Calculated properties

verbeekite (PdSe2)
functional: HSE12
remark: doubtful: it includes the strain energy of another functional's geometry
energy relative to the 1T phase: -106.5 meV/atom